Computed values

r2SCAN+rVV10 run on clean copper (111) surface, HfCl4 adsorbed on a full inhibitor layer of p-toluidine (bound by toluidine → C7H8N* + ½ H2; 4.0 per nm²), less one molecule per cell,, 1.48 nm² supercell (remark: it binds more strongly between the inhibitors) finished: shortest distance from the molecule's Hf to an inhibitor's C = 3.49 Å, height of the precursor's Hf above the undisturbed layer's top heavy atom = 0.2 Å, net Bader charge of the adsorbed molecule = -0.03 e
r2SCAN+rVV10 run on clean platinum (111) surface, HfCl4 adsorbed on a full inhibitor layer of pyridine (bound by pyridine → C5H4N* + ½ H2; 4.2 per nm²), 1.67 nm² supercell finished: shortest distance from the molecule's Hf to an inhibitor's C = 2.67 Å, height of the precursor's Hf above the undisturbed layer's top heavy atom = 1.8 Å, net Bader charge of the adsorbed molecule = -0.10 e
r2SCAN+rVV10 run on clean CoSi₂(111) terminated by a Si-Co-Si trilayer, tetrakis(dimethylamido)hafnium adsorbed on a full inhibitor layer of aniline (bound by aniline → C6H6N* + H*; 3.6 per nm²), 1.10 nm² supercell finished: shortest distance from the molecule's Hf to an inhibitor's C = 3.80 Å, height of the precursor's Hf above the undisturbed layer's top heavy atom = 2.6 Å, net Bader charge of the adsorbed molecule = 0.01 e